Computed values

Crystal & Space group & System & Theory & Remark & Isotropic component of the ¹⁷⁷Hf hyperfine tensor [MHz] & ¹⁷⁷Hf anisotropic hyperfine parameter b (A∥ = a + 2b) [MHz] \\
\hline
monoclinic HfO2 & P21/c & La on Hf's site next to Lu on Hf's site, charge -1, spin 1/2, about C1 symmetry, nucleus: Hf with 7 O at 2.03 to 2.30 Å, 3.97 Å from the atom with the most spin & DFT-HSE06 & this charge is never the stable one; the isotropic part lacks core polarization & 6.62 & 3.13 \\